formula; symmetry; method; result
Sr₈Mn₃N₉; P2₁/c, #14; DFT-r2SCAN; "Bader volume averaged over Sr sites 18.9 Å^3; Bader volume averaged over Mn sites 15.8 Å^3; Bader volume averaged over N sites 18.3 Å^3"
Sr₂Pd₃Si₂; C2/m, #12; DFT-r2SCAN; "Bader volume averaged over Sr sites 19.6 Å^3; Bader volume averaged over Pd sites 23.2 Å^3; Bader volume averaged over Si sites 19.8 Å^3"
Bi6MoO12; R-3; DFT-r2SCAN; "Bader volume averaged over Bi sites 19.0 Å^3; Bader volume averaged over Mo sites 8.7 Å^3; Bader volume averaged over O sites 14.2 Å^3"
Y₂PI₂; P-3m1, #164; r²SCAN+rVV10; "Bader volume averaged over Y sites 15.9 Å^3; Bader volume averaged over P sites 31.6 Å^3; Bader volume averaged over I sites 44.6 Å^3"
CuMg₉O₁₀; C2/m, #12; DFT-r2SCAN; "Bader volume averaged over Cu sites 8.8 Å^3; Bader volume averaged over Mg sites 4.4 Å^3; Bader volume averaged over O sites 13.7 Å^3"
CsK₂AgBr₄; Cmcm, #63; r²SCAN+rVV10; "Bader volume averaged over Cs sites 40.6 Å^3; Bader volume averaged over K sites 21.4 Å^3; Bader volume averaged over Ag sites 24.2 Å^3; Bader volume averaged over Br sites 44.0 Å^3"
RbK₂PtO₂; Pnnm, #58; DFT-r2SCAN; "Bader volume averaged over Rb sites 27.8 Å^3; Bader volume averaged over K sites 20.8 Å^3; Bader volume averaged over Pt sites 34.6 Å^3; Bader volume averaged over O sites 17.6 Å^3"
V₃Cr₃As₂; R32, #155; DFT-r2SCAN; "Bader volume averaged over V sites 10.2 Å^3; Bader volume averaged over Cr sites 11.3 Å^3; Bader volume averaged over As sites 17.1 Å^3"